Computed values

Compound & Case & Method & Remark & Result \\
\hline
the aqueous equilibrium [Ge(C2O4)(OH)3(H2O)]⁻ ⇌ [Ge(C2O4)(OH)4]²⁻ + H⁺ & ligand, in any protonation state: oxalate & PBE0-D3(BJ)/SMD//B3LYP-D4 with 12 explicit outer waters & the same calculation in ωB97M-V/SMD missed its lab check; the method's mean absolute error on like measurements is 2.2 log units & −log K$_a$ at 25 °C 6.0 \\
the aqueous equilibrium C6H21N4³⁺ ⇌ C6H20N4²⁺ + H⁺ & ligand, in any protonation state: triethylenetetramine & ωB97M-V/C-PCM//B3LYP-D4 with no outer waters and a literature proton hydration energy & the same calculation in ωB97M-V/SMD missed its lab check & −log K$_a$ at 25 °C 0.1 \\
reaction [Mo(OH)$_2$(H$_2$O)$_4$]⁺(aq) ⇌ [Mo(OH)$_3$(H$_2$O)$_3$](aq) + H⁺(aq) & - & r²SCAN-D4/SMD//B3LYP-D4 with no outer waters and a literature proton hydration energy & the same calculation in ωB97M-V/SMD missed its lab check; the method's mean absolute error on like measurements is 4.0 log units & −log K$_a$ at 25 °C 8.7 \\
the aqueous equilibrium [Co(NH3)(H2O)5]²⁺ ⇌ [Co(NH3)(OH)(H2O)4]⁺ + H⁺ & - & LC-ωPBE-D3(BJ)/SMD//B3LYP-D4 with no outer waters and a literature proton hydration energy & the same calculation in ωB97M-V/SMD missed its lab check; the method's mean absolute error on like measurements is 4.1 log units; a structure keeps a stray imaginary mode & −log K$_a$ at 25 °C 11.2 \\
the aqueous equilibrium [Al(C6H6O7)(H2O)3]⁺ ⇌ [Al(C6H5O7)(H2O)3] + H⁺ & ligand, in any protonation state: citrate & ωB97M-V/SMD//B3LYP-D4 with 12 explicit outer waters & this method missed its lab check; the method's mean absolute error on like measurements is 1.6 log units & −log K$_a$ at 25 °C 3.5; standard Gibbs free energy of reaction at 25 °C 20.1 kJ/mol \\
deprotonation of [Al(C$_6$H$_5$O$_2$)(H$_2$O)$_4$]²⁺ in water to give [Al(C$_6$H$_4$O$_2$)(H$_2$O)$_4$]⁺ and H⁺ & ligand, in any protonation state: catecholate & ωB97M-V/SMD//B3LYP-D4 with no outer waters and a literature proton hydration energy & this method missed its lab check; the method's mean absolute error on like measurements is 4.1 log units & −log K$_a$ at 25 °C -4.3; standard Gibbs free energy of reaction at 25 °C -24.4 kJ/mol \\
the aqueous equilibrium C7H6NO4⁺ ⇌ C7H5NO4 + H⁺ & ligand, in any protonation state: dipicolinate & LC-ωPBE-D3(BJ)/SMD//B3LYP-D4 with no outer waters and a literature proton hydration energy & the same calculation in ωB97M-V/SMD missed its lab check; the method's mean absolute error on like measurements is 3.8 log units & −log K$_a$ at 25 °C -2.3 \\
aqueous deprotonation step [VO$_2$F(OH)]⁻ → [VO$_3$F]²⁻ + H⁺ & - & ωB97M-V/SMD//B3LYP-D4 with 12 explicit outer waters & this method missed its lab check; the method's mean absolute error on like measurements is 1.6 log units & −log K$_a$ at 25 °C 6.9; standard Gibbs free energy of reaction at 25 °C 39.2 kJ/mol \\
the aqueous equilibrium [Si(C2H4NO2)(OH)4]⁻ + H2O ⇌ [Si(C2H4NO2)(OH)5]²⁻ + H⁺ & ligand, in any protonation state: glycinate & LC-ωPBE-D3(BJ)/SMD//B3LYP-D4 with no outer waters and a literature proton hydration energy & the same calculation in ωB97M-V/SMD missed its lab check; the method's mean absolute error on like measurements is 4.1 log units & −log K$_a$ at 25 °C 25.5 \\
C$_6$H$_5$NO$_2$(aq) ⇌ H⁺(aq) + C$_6$H$_4$NO$_2$⁻(aq) & ligand, in any protonation state: picolinate & PBE0-D3(BJ)/SMD//B3LYP-D4 with no outer waters and a literature proton hydration energy & the same calculation in ωB97M-V/SMD missed its lab check; the method's mean absolute error on like measurements is 3.8 log units & −log K$_a$ at 25 °C 9.0 \\
the aqueous equilibrium C2H8O7P2 ⇌ C2H7O7P2⁻ + H⁺ & ligand, in any protonation state: 1-hydroxyethane-1,1-diphosphonate & PBE0-D3(BJ)/SMD//B3LYP-D4 with no outer waters and a literature proton hydration energy & the same calculation in ωB97M-V/SMD missed its lab check; the method's mean absolute error on like measurements is 3.8 log units & −log K$_a$ at 25 °C -1.5 \\
aqueous deprotonation step [WO$_2$(C$_2$H$_3$O$_2$)(OH)$_2$(H$_2$O)]⁻ → [WO$_2$(C$_2$H$_3$O$_2$)(OH)$_3$]²⁻ + H⁺ & ligand, in any protonation state: acetate & ωB97M-V/SMD//B3LYP-D4 with no outer waters and a literature proton hydration energy & this method missed its lab check; the method's mean absolute error on like measurements is 4.1 log units & −log K$_a$ at 25 °C 10.2; standard Gibbs free energy of reaction at 25 °C 58.1 kJ/mol \\
C$_7$H$_5$NO$_4$(aq) ⇌ H⁺(aq) + C$_7$H$_4$NO$_4$⁻(aq) & ligand, in any protonation state: dipicolinate & r²SCAN-D4/SMD//B3LYP-D4 with no outer waters and a literature proton hydration energy & the same calculation in ωB97M-V/SMD missed its lab check; the method's mean absolute error on like measurements is 3.4 log units & −log K$_a$ at 25 °C 1.7 \\
H⁺ release by C$_5$H$_{10}$NO$_2$⁺ in water to form its conjugate base C$_5$H$_9$NO$_2$ & ligand, in any protonation state: L-prolinate & r²SCAN-D4/SMD//B3LYP-D4 with 12 explicit outer waters & the method's mean absolute error on like measurements is 2.0 log units & −log K$_a$ at 25 °C -0.9 \\
deprotonation of [Mn(H$_2$O)$_6$]²⁺ in water to give [Mn(OH)(H$_2$O)$_5$]⁺ and H⁺ & - & r²SCAN-D4/SMD//B3LYP-D4 with no outer waters and a literature proton hydration energy & the same calculation in ωB97M-V/SMD missed its lab check; the method's mean absolute error on like measurements is 4.0 log units & −log K$_a$ at 25 °C 9.2 \\
loss of one H⁺ and 2 H$_2$O from [Ce(OH)(H$_2$O)$_8$]²⁺ to give [Ce(OH)$_2$(H$_2$O)$_5$]⁺ in aqueous solution & - & PBE0-D3(BJ)/SMD//B3LYP-D4 with 12 explicit outer waters & the same calculation in ωB97M-V/SMD missed its lab check; the method's mean absolute error on like measurements is 2.2 log units & −log K$_a$ at 25 °C 4.4 \\
the aqueous equilibrium [CoF5(H2O)]²⁻ ⇌ [CoF5(OH)]³⁻ + H⁺ & - & ωB97M-V/C-PCM//B3LYP-D4 with no outer waters and a literature proton hydration energy & the same calculation in ωB97M-V/SMD missed its lab check; a species may have a lower form & −log K$_a$ at 25 °C 16.4 \\
C$_7$H$_6$O$_2$(aq) ⇌ H⁺(aq) + C$_7$H$_5$O$_2$⁻(aq) & ligand, in any protonation state: benzoate & r²SCAN-D4/SMD//B3LYP-D4 with no outer waters and a literature proton hydration energy & the same calculation in ωB97M-V/SMD missed its lab check; the method's mean absolute error on like measurements is 3.4 log units & −log K$_a$ at 25 °C 7.1 \\
reaction [NiF(H$_2$O)$_5$]⁺(aq) ⇌ [NiF(OH)(H$_2$O)$_4$](aq) + H⁺(aq) & - & ωB97M-V/SMD//B3LYP-D4 with no outer waters and a literature proton hydration energy & this method missed its lab check; the method's mean absolute error on like measurements is 4.1 log units & −log K$_a$ at 25 °C 10.9; standard Gibbs free energy of reaction at 25 °C 62.3 kJ/mol \\
H⁺ release in aqueous medium ([Si(C$_2$H$_4$NO$_2$)$_2$(OH)$_2$] + H$_2$O ⇄ [Si(C$_2$H$_4$NO$_2$)$_2$(OH)$_3$]⁻ + H⁺) & ligand, in any protonation state: glycinate & ωB97M-V/SMD//B3LYP-D4 with no outer waters and a literature proton hydration energy & this method missed its lab check; the method's mean absolute error on like measurements is 4.1 log units & −log K$_a$ at 25 °C 14.1; standard Gibbs free energy of reaction at 25 °C 80.4 kJ/mol \\
reaction [Ga(NH$_3$)(H$_2$O)$_5$]³⁺ ⇌ [Ga(NH$_3$)(OH)(H$_2$O)$_4$]²⁺ + H⁺ in aqueous solution & - & ωB97M-V/SMD//B3LYP-D4 with 12 explicit outer waters & this method missed its lab check; the method's mean absolute error on like measurements is 1.6 log units & −log K$_a$ at 25 °C 2.9; standard Gibbs free energy of reaction at 25 °C 16.4 kJ/mol \\
reaction [Cu(NH$_2$OH)(H$_2$O)$_3$]⁺ ⇌ [Cu(NH$_2$OH)(OH)] + 2 H$_2$O + H⁺ in aqueous solution & ligand, in any protonation state: hydroxylamine & PBE0-D3(BJ)/SMD//B3LYP-D4 with no outer waters and a literature proton hydration energy & the same calculation in ωB97M-V/SMD missed its lab check; the method's mean absolute error on like measurements is 4.1 log units & −log K$_a$ at 25 °C 7.1 \\
loss of H⁺ from the neutral complex [NbOF$_2$(OH)(H$_2$O)$_2$] to give [NbOF$_2$(OH)$_2$(H$_2$O)]⁻ in water & - & ωB97M-V/SMD//B3LYP-D4 with 12 explicit outer waters plus a DLPNO-CCSD(T) correction found without them & the same calculation in ωB97M-V/SMD missed its lab check; the method's mean absolute error on like measurements is 1.9 log units & −log K$_a$ at 25 °C 5.3 \\
reaction [Ru(H$_2$O)$_6$]³⁺ ⇌ [Ru(OH)(H$_2$O)$_5$]²⁺ + H⁺ in aqueous solution & - & r²SCAN-D4/SMD//B3LYP-D4 with no outer waters and a literature proton hydration energy & the same calculation in ωB97M-V/SMD missed its lab check; the method's mean absolute error on like measurements is 4.0 log units & −log K$_a$ at 25 °C -7.1 \\